S_W substitutional defect at the (103) symmetric [010]-tilt grain boundary in C11b WSi2, 1.00 nm² per solute atom | DFT-r2SCAN (remark: not checked against measurements) | min E_seg vs. substitutional solute in bulk WSi2 (E_seg < 0: segregation favored) -1.28 eV
B on the Si site at the coincidence interface between tetragonal WSi2(110) and Ti-terminated TiN(111), solute replacing the most compressed Si atom, one per 0.71 nm², 4:9 surface-cell coincidence, 0.2° rotation, strain on TiN 1.2% and 0.4% | DFT-r2SCAN (remark: not checked against measurements; an idealized interface, with no sites tried inside the TiN) | E_seg vs. substitutional solute in bulk WSi2 (E_seg < 0: segregation favored) -0.84 eV
S occupying Si sites at the coincidence-lattice interface of tetragonal WSi2(110) against Ta-terminated TaN(0001) (WC structure), one solute per 0.71 nm² of interface, lattice-matched at 4:9 surface cells with a 0.2° twist, mismatch strain of 3.1% and 2.3% taken up by TaN | DFT-r2SCAN (remark: not checked against measurements; an idealized interface, with no sites tried inside the TaN) | min E_seg vs. substitutional solute in bulk WSi2 (E_seg < 0: segregation favored) -1.37 eV
Si substituting for W at the coincidence interface of tetragonal WSi2(110) with Si-terminated 3C-SiC(111), 0.71 nm² per antisite atom, 4:9 surface unit cells, rotation angle 0.2°, misfit strains of -1.7% and -2.5% taken up by SiC | DFT-r2SCAN (remark: not checked against measurements; an idealized interface, with no sites tried inside the SiC) | min E_seg vs. substitutional solute in bulk WSi2 (E_seg < 0: segregation favored) -3.24 eV